Computed values

According to HSE06 ΔSCF on r2SCAN+rVV10 geometries, a C atom (in a molecule with no bond to the surface; bonded to 2 H, N and C; one of 4 alike) of intact adsorbed Hf(NEtMe)4 on amorphous SiO2 with 4.1 Si-CH3 per nm² (coverage 0.69 per nm²) (remark: not checked against measurements; one small patch, and a learned potential made the glass) has a C 1s binding energy shift relative to C bonded to 2 H, N and C in gas-phase Hf(NEtMe)4 of -0.71 eV.
At the PBEsol on r2SCAN+rVV10 geometries level, (Sb, N) co-doped rutile TiO2 with 2 Sb replacing Ti and 2 N replacing O in 8 formula units (lowest arrangement found, stress-free, space group Imm2, the ideal rutile cell's axes a ≤ b) (remark: not checked against measurements) shows a mean Z*_aa(O) of -2.92 e, an average Born dynamical charge of O along b of -2.92 e, a mean Z*_cc(O) of -3.42 e, a mean Z*_aa(N) of -2.67 e, an average Born dynamical charge of N along b of -2.67 e and a mean Z*_cc(N) of -3.29 e.
At the r2SCAN + Landauer transport level, Al substituting for Ru at the Σ3 (112)[1-10] symmetric tilt grain boundary in CsCl-type RuAl (2.29 solute atoms per nm²) (remark: this method missed its lab check on pure metals' clean boundaries; the solute changed the boundary's structure; may not be converged) shows an excess specific resistance relative to the clean boundary of 0.512 fΩ m², a RA product of 1.17 fΩ m², an electron reflection coefficient R (mean) of 61.5 % and a Landauer G/A of 0.5266 ×10¹⁵ S/m².
According to ωB97M-V//ωB97X-D3(BJ), the gas-phase dissociation Co(MeCp)H⁻ → Co(MeCp)⁻ + H (remark: not checked against measurements) has a D(0 K) of 3.41 eV.
At the r2SCAN+rVV10 level, MoCl5 adsorbed on a full inhibitor layer of benzotriazole (bound by benzotriazole → C6H4N3* + ½ H2; 5.0 per nm²) on clean (100)-oriented TiN surface (1.78 nm² cell) (remark: its electronic state is in doubt; the adsorbed precursor is ionized, so this holds only at about one per cell) shows a shortest molybdenum–hydrogen distance, from the molecule to an inhibitor of 3.20 Å, a height of the precursor Mo atom above the topmost heavy atom of the undisturbed layer of 3.2 Å and a net Bader charge on the adsorbed molecule of -0.62 e.
At the ωB97M-V/SMD//B3LYP-D4 level, the 1st TS of Ge-Si scission in SiGe wet etching (etchant HF, water solvent, cluster model Ge(SiH3)(OH)2-SiH3) (3 further explicit waters, etchant at 1 mol/L, associative path; at this point: Ge-F forms and 2 H transfers) shows a Ge–Si(leaving group) Wiberg bond index of 0.95, an IAO charge on the central Ge atom of 0.86 e, a net atomic charge of the leaving Si from IAO population analysis of 0.44 e and a Wiberg bond index (WBI) for the incipient Ge–F bond of 0.12.
According to r2SCAN + T-matrix and Boltzmann transport, Pd on Si's site in diamond cubic Si (space group Fd-3m) (neutral, 1e20 defects/cm³) (remark: this method missed its lab check; rough, as its electronic state depends on the k-points; rough, as an atom is too loosely held to be harmonic) has a lattice thermal conductivity suppression (1 − κ_L/κ_L,0) at 300 K of 81 % and a defect contribution to the thermal resistivity at 300 K of 26 m K/kW.
At the rev-vdW-DF2//r2SCAN+rVV10 level, the reaction Ru(EtCp)2 → C14H17Ru* + H* (by C-H scission; Ru(EtCp)2 = bis(ethylcyclopentadienyl)ruthenium) at a full inhibitor layer of iodoethane (bound by EtI → C2H5* + I*; 2.7 per nm²), less one molecule per cell, on bare Cu(111) (1.48 nm² cell) (remark: not checked against measurements; an unconfirmed saddle) shows a transition-state energy referenced to the reactants at infinite separation of 0.21 eV, an activation barrier from the adsorbed state of 1.14 eV and a ΔE‡ shift of the TS level by the inhibitor (inhibited − uninhibited, best site on each) of -0.13 eV.
At the DFT-r2SCAN level, the H–F complex (H_i–F_O) in m-zirconia (charge 0, at a 3-fold site of O, C1 symmetry, atom: the defect's H, with 3 Zr, 1 F and 3 O as neighbours) shows an on-site IFC along the stiffest principal axis (rest of the lattice fixed) of 6.86 eV/Å², a self-force constant along the middle principal axis with the rest of the lattice frozen of 6.40 eV/Å², an on-site force constant along the softest direction (all other atoms fixed) of 2.97 eV/Å² and a harmonic ZPE(H) − ZPE(D) of 64 meV.
At the ωB97M-V//ωB97X-D3(BJ) level, the gas-phase dissociative ionization e⁻ + CuCp(C2Me2) → Cu(C2Me2)⁺ + Cp + 2 e⁻ (C2Me2: 2-butyne) (remark: not checked against measurements) shows a thermodynamic energy threshold E_thr at 0 K of 9.13 eV.
According to HSE06-D3(BJ)//r2SCAN+rVV10, the reaction SiH2Cl2(g) + Cl* → H* + SiHCl3(g) (exchange with a surface group; the two bonds swap partners) at a surface Ge atom on chlorine-terminated Ge(111) surface (1.25 nm² cell) (remark: not checked against measurements) has an energy of adsorption before reaction, with negative values for bound states of -0.30 eV, an energy of the separated products relative to the separated reactants of -0.28 eV, a ΔE_rxn from the separated reactants to the adsorbed products, prior to desorption of -0.68 eV and an energy of desorption of the gaseous product of 0.40 eV.
According to RPBE//rev-vdW-DF2, the elementary step Mo(HCl)(NH)Cl3* → Mo(NH)Cl3* + HCl* on the Mo/N termination of β-Mo2N(001) (remark: only an estimate, as no saddle converged) has an intrinsic activation energy of the surface step, from the adsorbed reactant of 0.17 eV.
At the ωB97M-V//ωB97X-D3(BJ) level, the gas-phase dissociation InH2(NHtBu)⁺ → InH(NHtBu)⁺ + H (remark: not checked against measurements) shows a D(0 K) of 1.61 eV.
According to DFT-r2SCAN, an O atom (neighbours Zn at 2.05 Å (which has 4 O), In at 2.17 Å (5 O), In at 2.19 Å (3 O), In at 2.30 Å (6 O); 2.94 Å from the defect) at an O vacancy (charge 0; the missing O was bonded to 2 In and 1 Zn; nearest metals In at 1.8 Å, Zn at 2.2 Å, In at 2.5 Å, Ga at 3.3 Å and In at 3.6 Å) in amorphous InGaZnO4 with a low mass density of 4.75 g cm⁻³ (remark: not checked against measurements; a learned potential made the glass; includes a lasting rearrangement of the glass; with the core hole its sign may differ) has an O 1s binding energy shift in the initial-state approximation, relative to the O mean in the pristine film of 0.68 eV and an initial-state oxygen 1s core-electron binding energy minus that of the same atom without the defect of 0.58 eV.
According to DFT (LDA), P21/c monoclinic HfO2 with 12.5% Al and 6.25% Si cation-site substitution and 3.12% compensating O-site vacancies (stress-free, one quasi-random Hf26Al4Si2O62 cell) (remark: not checked against measurements) has a pseudocubic short-axis length of 5.016 Å, an intermediate pseudo-cubic cell parameter of 5.035 Å and a maximum pseudocubic lattice parameter of 5.226 Å.
According to PBEsol on HSE06 geometries, the vacancy–Cu complex (v_O–Cu_Zn) in wurtzite zinc oxide (space group P6_3mc) (charge +2, spin 1/2, about Cs symmetry, nucleus: Zn with 4 O at 1.94 to 2.02 Å, 2.89 Å from the atom with the most spin, mean of 2 alike) has a quadrupole coupling constant of ⁶⁷Zn of 9.00 MHz and a ∫(ρ↑ − ρ↓) dV over the atom's Voronoi cell of 0.002 electrons.